DFT results

According to r²SCAN+rVV10, Ba3Cl2O2 (C2/m) has an electron mass (at 15° from [101]) of 0.44 m_e, an electron mass (along b) of 0.49 m_e and an electron mass (at 21° from [10−1]) of 0.55 m_e.

At the r²SCAN+rVV10 level, Br6HoRbSr (P-31c) shows an electron mass (in the ab plane) of 3.8 m_e and an electron mass (along c) of 16 m_e.

At the r²SCAN level, BaCa2MoN4 (Pmn21) shows an electron mass (along b) of 1.3 m_e, an electron mass (along c) of 1.7 m_e and an electron mass (along a) of 5.3 m_e.

According to r²SCAN, Cu5V2O10 (P21/c) has an electron mass (at 5° from a) of 4.5 m_e, an electron mass (along b) of 13 m_e and an electron mass (at 5° from the normal to the ab plane) of 20 m_e.

At the r²SCAN+U level, FO11V6 (Pm) shows an electron mass (at 9° from c) of 1.2 m_e, an electron mass (at 9° from the normal to the bc plane) of 2.3 m_e and an electron mass (along b) of 2.5 m_e.

At the r²SCAN level, Ca2IrMgO6 (C2/m) shows an electron mass (normal to the bc plane) of 0.81 m_e, an electron mass (along c) of 1.5 m_e and an electron mass (along b) of 1.5 m_e.

According to r²SCAN, BaCa2F10Sr2 (I4/mmm) has an electron mass (in the ab plane) of 0.69 m_e and an electron mass (along c) of 5.9 m_e.

According to r²SCAN+rVV10, C2H4Ba2F2O6S2 (P21/c) has an electron mass (along b) of 0.80 m_e, an electron mass (normal to the ab plane) of 1.2 m_e and an electron mass (along a) of 1.4 m_e.